First-principles data

Formula & Space group & Case & Theory & Remark & Lowest phonon resonance frequency (sharp or broad resonance) in the scattering phase shifts [THz] \\
\hline
3C-SiC & F4̄3m, no. 216 & Na on the Si site, neutral charge state, spin magnetic moment 3 μB & HSE06 (partly with r2SCAN force constants) + T-matrix & not checked against measurements; leaves out scattering by the defect's spin or reorientation; the change in the bonds probably reaches beyond the atoms calculated; from a small supercell, whose images affect the defect strongly & 5.2 \\